First-principles data

formula; space group; method; remark; elastic Debye temperature [K]
tetragonal CuIr₂Ta; I4/mmm; DFT (PBEsol); -; 347.4
Mg4SeTe3; Cmmm; DFT (PBEsol); -; 308.4
hexagonal LuFrO₂; P6₃/mmc; DFT (PBEsol); -; 274.0
trigonal RhKTe₂; P3̄m1; DFT (PBEsol); -; 226.0
orthorhombic Co₄Nb₃TaLa₂; C222; DFT (PBEsol); -; 300.1
orthorhombic Al₂Ga₂P₃Sb; Amm2; GFN1-xTB (tight binding); -; 351.5
monoclinic Ga₄ScLuS₈; C2/m; r2SCAN meta-GGA; -; 303.5
hexagonal InYS₂; P6₃/mmc; DFT (PBEsol); -; 275.6
orthorhombic CdInScSe₃; Cmcm; DFT (PBEsol); -; 192.7
orthorhombic NbTaHf₂Ge₂; Immm; HSE06 hybrid DFT; -; 322.7
tetragonal InLuOSe₂; P4/nmm; DFT (PBEsol); -; 251.1
tetragonal MgLa₂Ca; P4mm; DFT (PBEsol); -; 198.2
monoclinic ZnCdCaO₃; P2₁/m; DFT (PBEsol); -; 418.4
Ge2ZnS2Te; P3m1; r2SCAN meta-GGA; doubtful: it relaxed to a cell whose proportions differ from the given one's by over 8%; 169.8
tetragonal V₂ScYO₈; I4̄; PET-OMat-S (machine-learned potential); -; 509.1
KNaCdSnS4; I-4; DFT (PBEsol); -; 194.1